r²SCAN gives a Ga atom (neighbours O at 1.89, 1.90 and 1.91 Å; nearest metal Zn at 2.99 Å; 1.64 Å from the defect) with the most spin in its sphere at an O vacancy (charge +1; the missing O was bonded to 1 In, 1 Ga and 2 Zn; nearest metals Ga at 1.6 Å, Zn at 1.9 Å, Zn at 2.3 Å, In at 2.7 Å and Ga at 3.5 Å) in amorphous In-Ga-Zn oxide (In:Ga:Zn = 1:3:2) (remark: a learned potential made the glass; this form is never the stable one in HSE06) a l = 0 component of the spin population in the atom's PAW augmentation sphere of 0.141 electrons, an α minus β p-electron population in the atom's PAW sphere of 0.121 electrons and a d-orbital spin population in the atom's PAW sphere of 0.004 electrons.